According to r²SCAN, an In atom (neighbours O at 2.03, 2.09, 2.17, 2.18 and 2.21 Å; nearest metal In at 3.12 Å; 2.29 Å from the defect) at an O vacancy (charge +1; the missing O was bonded to 3 In; nearest metals In at 2.1 Å, In at 2.3 Å, In at 2.4 Å, Ga at 3.6 Å and Zn at 3.7 Å) in amorphous InGaZnO4 of low density (5.53 g/cm³) (remark: not checked against measurements; a learned potential made the glass; this method's Ga and In couplings were 30 to 70% too small in two measured radicals; the isotropic part lacks core polarization; this form is never the stable one in HSE06) has a ¹¹⁵In isotropic hyperfine coupling constant of 142 MHz, a ¹¹⁵In hyperfine coupling tensor principal component (smallest in magnitude) of 139 MHz, a ¹¹⁵In hyperfine interaction along the principal axis of second-strongest coupling of 140 MHz and a principal value of A(¹¹⁵In) with the largest magnitude of 148 MHz.